compound & space group & case & theory & remark & result \\
\hline
C3 Nb1 Si2 & #44 & - & r²SCAN & - & softest optical mode frequency at q = 0 (negative if unstable) 169.9 cm^-1 \\
KCuTe & Cmcm & - & N12 & - & conduction-band effective mass 0.45 m₀ \\
rock-salt aluminium nitride & - & uniaxial [111] strain of -1.6% & LDA & - & strain energy per atom 4.867 meV/atom; uniaxial stress (tension positive) -11.36 GPa \\
Ca3 Ga1 N1 & #221 & - & PBEsol & - & free-carrier plasma energy averaged over all directions 3.400 eV; bulk resistivity × MFP, directional mean 16.93 10⁻¹⁶ Ω m²; Poisson's ratio (Voigt–Reuss–Hill average) 0.213; longitudinal sound velocity v_l (polycrystalline) 5.907 km s⁻¹; aggregate shear-wave velocity V_S 3.568 km s⁻¹; Debye temperature from elastic constants 417.3 K \\
Ag1 Hg1 Na1 Se1 Si1 Te3 & #1 & - & HSE06 & - & calculated energy gap 1.0 eV \\
Cs1 La1 Se2 & #164 & - & WC & - & directionally averaged hole effective mass (harmonic mean) 0.651 m₀ \\
Li4 P1 Rb2 Sb1 & #25 & - & optPBE-vdW & - & bulk elastic modulus 19 GPa \\
Na3ClF2 & P-3m1 & - & r²SCAN & doubtful & directionally averaged hole effective mass (harmonic mean) 1.181 m₀ \\